Simulation summary

TaNbW$_{2}$C$_{2}$N$_{2}$ (Pmm2), +1.5% isotropic strain within the (001) plane
functional: DFT-PBEsol
computed E$_{gap}$: 0.00 eV

bismuth niobium bromide (BiNbBr$_{8}$) (C2/m), +0.75% isotropic strain within the (001) plane
functional: DFT (LDA)
mean atomic volume: 28.3 Å³ per atom